CdZn4S2Se3 (R3m, rhombohedral) by r2SCAN-L => effective mass of electrons 0.14 m_0
Zn2Sn2P3As (C2, monoclinic) by DFT-r2SCAN => effective mass of electrons 0.08 m_0
SrMgTe2 (R-3m, rhombohedral) by DFT-PBEsol => effective mass of electrons 0.36 m_0
YLuNb2O8 (C2, monoclinic) by DFT (LDA) (remark: doubtful) => effective mass of electrons 1.42 m_0
Pb2SiO4 (I4/mmm) by WC => effective mass of electrons 0.32 m_0
B2NP (P-4m2, tetragonal) by GFN1-xTB (tight binding) (remark: doubtful) => effective mass of electrons 0.62 m_0
Cs3Sc2AlSb3H3 (R3, rhombohedral) by DFT (LDA) => effective mass of electrons 1.02 m_0
RbBiSe2 (R-3m, rhombohedral) by DFT-PBEsol => effective mass of electrons 0.17 m_0